DFT results

LDA predicts that tetragonal TaSbO5 (No. 107) (remark: doubtful) has a hole effective mass mh* harmonically averaged over directions of 1.464 m_e.
optB88-vdW predicts that cubic AlAgCs2Cl6 (No. 225) has a V/N of 26.9 A^3/atom.
PET-OMat-S (machine-learned potential) predicts that ScTaGa2 (Pmn21) has a bulk modulus K of 114 GPa.
HSE06@PBE gives tetragonal Na6AsPSe8 (No. 81) (-1.5% biaxial strain in the (001) plane) a theoretical electronic band gap of 1.46 eV.
HSE06@PBE gives GeSi3 (C2/m) a theoretical electronic band gap of 1.08 eV.
PBE+U gives rhombohedral Al3FeB6O15 (No. 146) a net magnetization of 0.20 Bohr magnetons per atom.
PET-OMat-S (machine-learned potential) gives orthorhombic CdHgSSe (No. 25) an enthalpy of formation of -0.39 eV/atom.
GGA-PBE gives rhombohedral CaSrO2 (No. 166) (at 4 GPa) a lowest optical phonon frequency at Γ (imaginary shown as negative) of 140.9 cm⁻¹.
Experimentally, unstrained SiO2 (high quartz, P6222) has a = 4.999, c = 5.457 Å. Experimentally, unstrained SiO2 (β-quartz, P6222) has a density of 2.53 g/cm³ (high-temperature form). GGA-PBEsol gives SiO2 (P6222) (+2.4% biaxial strain in the (0001) plane) a unit-cell parameter a of 5.202 Å, a lattice constant c of 5.395 Å, a ρ of 2.367 g/cm3, a nearest-neighbor distance averaged over all atoms of 1.622 Å, a shortest bond length from O to its first coordination sphere of 1.622 Å and a longest O–neighbour distance in the first coordination sphere of 1.622 Å.
GGA-PBE gives tetragonal Ru2LaKO6 (No. 123) (+2.4% uniaxial strain along [001], other dimensions held) a density of states N(E) averaged over approximately EF ± 0.2 eV of 0.644 states/eV per atom, an E_strain of 4.097 meV per atom and a σ (uniaxial, tension positive) of 4.309 GPa.
GGA-PBE predicts that trigonal Pb9SnSi6 (No. 156) has a theoretical electronic band gap of 0.00 eV.
PET-OMat-S (machine-learned potential) gives tetragonal AuAg3Cl4 (No. 139) an enthalpy of formation of -0.41 eV/atom.
GGA-PBE predicts that rhombohedral AlInSc3N5 (No. 160) has a Debye temperature ΘD from the average sound velocity of 711.6 K.
r²SCAN gives a freestanding sheet of HSnPO3 an electron affinity of 1.79 eV.
LDA (VWN) predicts that trigonal Al2Te3 (No. 164) (+2.4% uniaxial strain along [11-20]) has a density of states N(E) averaged over approximately EF ± 0.2 eV of 0.337 states/eV per atom.
HSE06@PBE gives SrAg2O2 (I41/amd) a theoretical electronic band gap of 2.61 eV.